First-principles data

r2SCAN on r2SCAN+rVV10 geometries predicts that a freestanding (011)-oriented Hf0.5Zr0.5O2 thin film 6 cation layers thick, cut from the ferroelectric orthorhombic Pca2_1 phase (polar axis along c, alternating Hf and Zr planes, clean surfaces) (remark: not checked against measurements; it may have no barrier to the lower form; only metastable) has an E_vac(P+ face) − E_vac(P− face) of -0.68 eV.

PBEsol on r2SCAN+rVV10 geometries predicts that a free-standing (111) film of 5 cation layers cut from polar orthorhombic (Pca21) ZrO2 (polar axis c, at -3% biaxial strain, with 1 × (OH⁻ added on the positive face and H⁺ added on the negative face) per 43 Å² cell) (remark: not checked against measurements; sensitive to the arrangement of H) has an E_vac(P+ face) − E_vac(P− face) of -0.07 eV.

r2SCAN on r2SCAN+rVV10 geometries predicts that a freestanding (101)-oriented HfO2 thin film 8 cation layers thick, cut from the ferroelectric orthorhombic Pca2_1 phase (polar direction c, strained -3% along both in-plane directions, compensating ions added per 34 Å² cell: 1 OH⁻ on the positive side, 1 H⁺ on the negative side) (remark: not checked against measurements; sensitive to the arrangement of H) has an E_vac(P+ face) − E_vac(P− face) of 0.09 eV.